[r2SCAN+rVV10] Tl₂CrPaSe₄ (P2/m, no. 10): formation energy = -0.95 eV per atom
[r2SCAN] MgHf₃Fe₈ (R3m, no. 160): formation energy = -0.15 eV per atom
[r2SCAN] RhPt5In2 (Pbam): formation energy = -0.39 eV per atom
[r2SCAN] BaLa₅Sn₃ (P6₃/mcm, no. 193): formation energy = -0.70 eV per atom
[r2SCAN+rVV10] Rb4SmTm3Se8 (R-3m): formation energy = -2.03 eV per atom
[r2SCAN+rVV10] Mg3Ga2Se6 (R3): formation energy = -1.07 eV per atom
[r2SCAN+rVV10] Ba4SbAsCl2 (P2/m): formation energy = -1.97 eV per atom
[r2SCAN] NbRh (Amm2, no. 38): formation energy = -0.43 eV per atom
[r2SCAN] Mg4IrAg3 (P4/mmm): formation energy = -0.26 eV per atom
[r2SCAN] FePd₆Zn₂ (P4₂/mnm, no. 136): formation energy = -0.37 eV per atom
[r2SCAN] CoIrPt₁₄ (Amm2, no. 38): formation energy = 0.02 eV per atom
[r2SCAN] Y₆PdGe₂ (P6̄2m, no. 189): formation energy = -0.69 eV per atom
[r2SCAN] YRu₂ (Fd3̄m, no. 227): formation energy = -0.29 eV per atom
[r2SCAN+rVV10] Rb₄LaNp₃S₈ (R3̄m, no. 166): formation energy = -1.99 eV per atom
[r2SCAN] KCu₇S₄ (P1, no. 1): formation energy = -0.38 eV per atom
[r2SCAN] ZrPd₅As (P4/mmm, no. 123): formation energy = -0.66 eV per atom
[r2SCAN+rVV10] NaPdH2F8 (P-1): formation energy = -1.69 eV per atom
[r2SCAN] KZnPO4 (Pna21): formation energy = -2.31 eV per atom
[r2SCAN] RbK₂PrV₂O₈ (P3̄m1, no. 164): formation energy = -2.74 eV per atom
[r2SCAN] Ba₂PdCuZn₆ (Fm3̄m, no. 225): formation energy = -0.22 eV per atom
[r2SCAN] MgB₁₂ (Fm3̄m, no. 225): formation energy = -0.01 eV per atom [experiment: MgB12 (phase not stated): formation enthalpy -221.8 kJ/mol (298 K)]
[r2SCAN] SrPtH₃ (C2/c, no. 15): formation energy = -0.66 eV per atom
[r2SCAN+rVV10] TlPuSn₂Cl₈ (P1̄, no. 2): formation energy = -1.59 eV per atom
[r2SCAN] LaAg2Zn3 (Cmcm): formation energy = -0.24 eV per atom
[r2SCAN] CaNiSn₂ (P2₁/m, no. 11): formation energy = -0.47 eV per atom
[r2SCAN+rVV10] KPu4S8 (C2/m): formation energy = -1.77 eV per atom
[r2SCAN] VRuPt₂ (Pmmn, no. 59): formation energy = -0.42 eV per atom
[r2SCAN] HfRuPtCu (Pmmm, no. 47): formation energy = -0.60 eV per atom
[r2SCAN] LaAgIn (Imm2, no. 44): formation energy = -0.55 eV per atom
[r2SCAN] SrY₄Rh₅ (P4/mmm, no. 123): formation energy = -0.73 eV per atom
[r2SCAN+rVV10] Ba₂CdPaS₅ (Cmc2₁, no. 36): formation energy = -1.95 eV per atom
[r2SCAN] Rb₄U₃SnO₁₂ (Im3̄m, no. 229): formation energy = -2.79 eV per atom